Computed values

r²SCAN-L run on ordered MgAg2Sn0.5Ge0.5Se4 (No. 5) (remark: doubtful: it includes the strain energy of another functional's geometry) finished: mixing energy relative to MgAg2GeSe4 and MgAg2SnSe4 in the I-4 structure = 1.993 meV atom⁻¹